First-principles data

triclinic Mn₂MgP₂O₈F₂ (space group #1), neutral V_{Mn} center (site 2 of 2), 30-atom supercell, elemental reference states by BEEF-vdW (remark: doubtful: it includes the strain energy of another functional's geometry) → E_f 5.91 eV
hexagonal Fe₃HoC₂ (space group #191) by DFT-HSE06 → calculated band gap 0.00 eV
(010) monoclinic Cd₅S₂SeTe₂ surface (space group #8), 4.3 Å thick film by HISS+SOC → calculated band gap 3.13 eV
tetragonal Ru₂VSi (space group #123), Cr_{V} center, site fraction 1/8 by DFT-PBEsol → substitution energy 0.59 eV
monoclinic Ga₂Cs₂AsPO (space group #8) by DFT-PBEsol (remark: doubtful) → static dielectric constant κ 12.3
Ba2CaNbO6 (space group C2/m), (010) surface, 5.9 Å film by DFT-PBEsol → mean density of states in a window of roughly ±0.2 eV centred on EF 0.923 states/eV per atom
(110) monoclinic W₃Ta₄Ti₄ surface (space group #12), 8.9 Å thick film by optPBE-vdW → mean density of states in a window of roughly ±0.2 eV centred on EF 1.290 states/eV per atom
MgHgO2 (space group R-3m), Cu substituting for Mg, 1 in 13 by DFT (LDA) → net spin magnetic moment per cell 0.999 Bohr magnetons, largest single-site spin moment (m_max) 0.585 Bohr magnetons
orthorhombic Sn₂Au₂CuAg (space group #71) by DFT-r2SCAN → cell length a 4.033 Å, lattice parameter b 4.221 Å, c 13.55 Å, calculated density 11.56 g/cm³, mean nearest-neighbour distance 2.748 Å, minimum interatomic distance 2.735 Å
orthorhombic ordered In₀.₂₅Ga₀.₇₅N (space group #25), P_{N} center (next to 2 Ga and 2 In), site fraction 1/16 by DFT-PBEsol → substitution energy 1.69 eV
(101̄0) rhombohedral GaCu₂RuSc₄ surface (space group #166), 5.3 Å thick film by DFT-PBEsol → workfunction 3.47 eV
monoclinic HfIn₂Cl₂Br₄ (space group #12) by HISS → calculated smallest valence-to-conduction band gap at the same k-point 4.053 eV
HfTi2Sb (space group Cmcm), (010) surface, 10.0 Å film by r²SCAN+D3(BJ)-ATM → mean density of states in a window of roughly ±0.2 eV centred on EF 0.995 states/eV per atom
InAl5Sb6 (space group Pm), neutral Sb vacancy (site 5 of 6), 24-atom cell by DFT-HSE06 → calculated highest occupied to lowest unoccupied eigenvalue gap 0.000 eV
orthorhombic Zn₇PtSr₂ (space group #21), Al_{Zn} center (site 4 of 5), site fraction 1/21 by DFT-r2SCAN → cell length a 6.000 Å, lattice parameter b 6.128 Å, c 10.80 Å, doped-site bond distance d_avg, averaged over the 5 nearest neighbours 2.615 Å, relative change in mean atomic volume 0.544 %
tetragonal Pd₃Pt₁₂Ru (space group #123), Ag_{Pt} center (site 4 of 5), site fraction 1/24 by DFT-r2SCAN → cell length a 3.919 Å, c 15.76 Å, doped-site bond distance d_avg, averaged over the 12 nearest neighbours 2.783 Å, relative change in mean atomic volume 0.309 %
orthorhombic RuWNbTi (space group #47), neutral Ru_{W} center, periodic cell with 32 atoms by r²SCAN+SOC → mean density of states in a window of roughly ±0.4 eV centred on EF 0.529 states/eV per atom
Zr5Cu2Al (space group I4/mmm), (100) surface, 8.6 Å film by DFT-HSE06 → workfunction 3.67 eV
(101̄1) trigonal ZrGe₂O₆ surface (space group #162), 12.4 Å thick film by HSEsol → calculated band gap 4.96 eV
orthorhombic AgAu₃ (space group #25), neutral Au_{Ag} center, periodic cell with 32 atoms by DFT-r2SCAN → mean density of states in a window of roughly ±0.4 eV centred on EF 0.259 states/eV per atom
trigonal In₈TeS₂Se₅ (space group #156), Cl_{S} center (site 1 of 2), site fraction 1/6 by rVV10 → substitution energy 0.28 eV
(110) orthorhombic GaInNAs surface (space group #26), 9.9 Å thick film by DFT (LDA) → conduction band minimum below the vacuum level 4.71 eV
(010) monoclinic MnMgF₄ surface (space group #15), 10.8 Å thick film by DFT-r2SCAN → conduction band minimum below the vacuum level 2.83 eV
LaAgOSe (space group P4/nmm), (100) surface, 4.1 Å film by vdW-DF2 → conduction band minimum below the vacuum level 4.09 eV